DFT results

| crystal | space group | method | mean atomic volume [Å^3/atom] |
|---|---|---|---|
| rhombohedral Ni3Ca6NaO12 | R32, #155 | DFT-r2SCAN | 11.4 |
| triclinic MoLa3O6 | P-1, #2 | DFT-r2SCAN | 16.9 |
| monoclinic Ca2Sr3O5 | P21/m, #11 | DFT-r2SCAN | 15.8 |
| tetragonal AuCuAgNaS2 | I-4m2, #119 | DFT-r2SCAN | 19.7 |
| rhombohedral W32Ti24C39 | R-3m, #166 | DFT-r2SCAN | 11.3 |
| rhombohedral Sc2GeSe5 | R-3m, #166 | r2SCAN+rVV10 | 25.5 |
| tetragonal Mn4Co4Si7PN16 | P-4, #81 | DFT-r2SCAN | 10.2 |
| rhombohedral HgMgSeS | R3m, #160 | r2SCAN+rVV10 | 25.7 |